Simulation summary

TaVO4 in Cmmm ((001) plane strained biaxially by +1.6%) was studied in PBE (remark: doubtful), where its strain energy equals 5.831 meV atom⁻¹.

TiSiO4 in P-3m1 (at the lattice parameters of GeSiO4) was studied in r²SCAN, where its m_e* equals 1.16 m0.

Within PBEsol, Ge5STe4 in Cm ((001) plane strained biaxially by -1.2%) (remark: doubtful: the gap is so narrow that the bands may be inverted) is found to have a hole effective mass (harmonic mean over directions) of 0.053 m0.

Within PBEsol, Na3AsSe4 in P-42_1c ((001) plane strained biaxially by +0.75%) is found to have a (001) out-of-plane strain of -0.647 %.